BaPd(110) surface (Pm$\bar{3}$m, no. 221) by GGA-PBE => workfunction 2.44 eV
BaYPb(001) surface (P4/nmm, no. 129) by GGA-PBE => workfunction 1.82 eV
ω-WB$_2$(10$\bar{1}$0) surface by r²SCAN => workfunction 5.14 eV
LaB$_2$C$_2$(111) surface (P4/mbm, no. 127) by r2SCAN+rVV10 => workfunction 2.65 eV
LaLuGe (P4/nmm), (001) surface by r2SCAN+rVV10 => workfunction 2.62 eV
Ba$_2$Rh(331) surface (Fm$\bar{3}$m, no. 225) by r2SCAN+rVV10 => workfunction 2.35 eV
ThRu(211) surface (Pm$\bar{3}$m, no. 221) by GGA-PBE => workfunction 2.99 eV
Li2Ba2Ge3 (Cmcm), (110) surface by GGA-PBE => workfunction 2.46 eV
ThPa$_9$(001) surface (P4/nmm, no. 129) by r²SCAN => workfunction 2.98 eV
CaPtZn(210) surface (Pnma, no. 62) by r²SCAN => workfunction 3.29 eV
LiSrPd$_4$(010) surface (Cmmm, no. 65) by LDA => workfunction 2.35 eV
Ba$_2$PdH(001) surface (I4$_1$/amd, no. 141) by r²SCAN => workfunction 2.10 eV
LaAuSb2 (P4/nmm), (111) surface by r2SCAN+rVV10 => workfunction 4.08 eV
BaScSnSe(010) surface (Cmcm, no. 63) by r²SCAN => workfunction 1.26 eV
LiPt2Ga (Fm-3m), (111) surface by GGA-PBE => workfunction 3.47 eV
Lu$_2$Ru$_2$Al(001) surface (Immm, no. 71) by r²SCAN => workfunction 2.53 eV
B19 WIr(101) surface (Pmma, no. 51) by GGA-PBE => workfunction 4.55 eV
Y$_2$Ni$_2$Pb(041) surface (Cmmm, no. 65), no spin by r2SCAN+rVV10 => workfunction 3.62 eV
La$_2$Th$_3$N$_5$(001) surface (I4/mmm, no. 139) by r2SCAN+rVV10 => workfunction 2.36 eV
La$_2$Hf$_5$Be$_{12}$(0001) surface (R$\bar{3}$m, no. 166) by r²SCAN => workfunction 2.73 eV
cubic BeRh3Pa (Pm-3m, no. 221), (110) surface by r²SCAN => workfunction 3.66 eV
Rh$_2$P(331) surface (Fm$\bar{3}$m, no. 225) by GGA-PBE => workfunction 4.67 eV
ThSi (Pnma), (001) surface by GGA-PBE => workfunction 3.17 eV
C54 TiGe$_2$(111) surface by r²SCAN => workfunction 4.42 eV
LaDyRu$_2$Si$_2$(001) surface (P4/nmm, no. 129) by r²SCAN => workfunction 2.31 eV
SrPd$_3$(211) surface (Pm$\bar{3}$m, no. 221) by r²SCAN => workfunction 3.23 eV
DyMgSi(001) surface (Pnma, no. 62) by r²SCAN => workfunction 3.66 eV
TiPt$_2$H(001) surface (I$\bar{4}$m2, no. 119) by r²SCAN => workfunction 4.57 eV
BaPdAs(110) surface (P2$_1$3, no. 198) by r²SCAN => workfunction 2.10 eV
OsPtSi(101) surface (Pnma, no. 62) by r²SCAN => workfunction 5.07 eV
HfTa(021) surface (Cmme, no. 67) by r2SCAN+rVV10 => workfunction 3.94 eV
antiperovskite Sr$_3$SnO(211) surface (Pm$\bar{3}$m, no. 221) by GGA-PBE => workfunction 2.33 eV